DFT results

Crystal	Symmetry	Case	Functional	Result	experiment
ordered Ni$_3$Ga$_{0.5}$Al$_{0.5}$	#123	+2% biaxial strain parallel to (001)	PET-OMat-S (machine-learned potential)	volume per atom 11 Å^3/atom	-
zincblende aluminum arsenide	-	-1% biaxial strain parallel to (001)	GW (G₀W₀@LDA)	computed E$_g$ (direct) 2.631 eV	unstrained AlAs (F-43m): smallest direct gap = 3.02 eV (300 K)